r²SCAN run on Ba2RhIrIn4 in Amm2 finished: zz component of the Ir electric-field-gradient tensor in its principal axis system = 22.0 ×10²¹ V/m², EFG asymmetry (Ir) = 0.15, size of the Ir NMR quadrupolar coupling C_Q = 434 MHz, highest-frequency Ir NQR line = 218 MHz
r²SCAN run on MgBeSe2 in I-42d (remark: signs depend on the cell's orientation) finished: r41 Pockels coefficient = 0.17 pm/V, r63 Pockels coefficient = 0.10 pm/V
r2SCAN+rVV10 run on Ba6PdP2 in C2/m finished: hull distance = 37 meV/atom, atomization energy per atom = 3.58 eV/atom, Fermi-level density of states = 0.31 per eV per atom, Sommerfeld parameter γ from the bare DOS at E_F = 6.48 mJ/(mol K²), ρ = 3.84 g/cm^3
r2SCAN with HSE06 band edges run on CuTe/4H-SiC(000-1) stack (remark: this method failed its lab check) finished: E_c − E_F at the interface = 1.89 eV, E_F − E_v at the interface = 1.25 eV
r2SCAN+rVV10 run on Ag2CdSiTe3S in Cm finished: u_rms(Si) along a at 298 K = 0.112 angstrom, r.m.s. amplitude of vibration of silicon parallel to the b axis at 298 K = 0.112 angstrom, root-mean-square displacement of silicon along the c axis at 298 K = 0.111 angstrom, u_rms(Te) along a at 298 K = 0.147 angstrom, r.m.s. amplitude of vibration of tellurium parallel to the b axis at 298 K = 0.137 angstrom, root-mean-square displacement of tellurium along the c axis at 298 K = 0.139 angstrom
r²SCAN run on Co4Ir in I4/m, 193Ir Mössbauer spectrum finished: quadrupolar splitting for Ir = 0.22 mm/s, zz component of the Ir electric-field-gradient tensor in its principal axis system = 1.42 ×10²¹ V/m², EFG asymmetry (Ir) = 0.00
r2SCAN with HSE06 band edges run on AgSnO(AsO4) in C2/c, Mn(Sn) defect, in equilibrium with the competing phases the host would decompose into (remark: further charges may be stable) finished: formation energy E_f of the defect with charge +1 for a Fermi level at the top of the valence band = 1.53 eV, formation energy E_f of the defect with charge 0 for a Fermi level at the top of the valence band = 0.63 eV
r2SCAN + SOC run on Ba2NiRh2 in Immm finished: orbital magnetic moment of rhodium with spins along [1 0 0.42] = 0.043 μ_B, orbital magnetic moment of rhodium with spins along [1 0 −0.47] = 0.042 μ_B